## the reaction AlH3(N(CH3)3)* → AlH3* + N(CH3)3* on Al/Ni-terminated NiAl(110) precovered with 3.2 PF3 per nm², 0.94 nm² cell
harmonic transition-state theory on optB88-vdW//rev-vdW-DF2 results
remark: the same calculation in rev-vdW-DF2 missed its lab check on clean surfaces' barriers; no saddle was found on the path; may be too fast, as any rise to the separated fragments isn't counted
lg(k_fwd/s⁻¹) at 200 °C: 5.4
lg(k_fwd/s⁻¹) at 300 °C: 7.3
lg(k_fwd/s⁻¹) at 400 °C: 8.6
log10 of the unblocked reaction probability per gas-surface encounter at 300 °C (no blocking by the layer): 0.0

## the reaction AlCl3* → AlCl2* + Cl* on Al-terminated RuAl(100) precovered with 14.9 Al per nm², 1.07 nm² cell
harmonic transition-state theory on r2SCAN+rVV10//rev-vdW-DF2 results
remark: the same calculation in rev-vdW-DF2 missed its lab check on clean surfaces' barriers; the layer is metastable; may be too fast, as any rise to the separated fragments isn't counted
lg(k_fwd/s⁻¹) at 200 °C: 8.2
lg(k_fwd/s⁻¹) at 300 °C: 9.1
lg(k_fwd/s⁻¹) at 400 °C: 9.7
log10 of the reaction probability per gas-surface collision at 300 °C: 0.0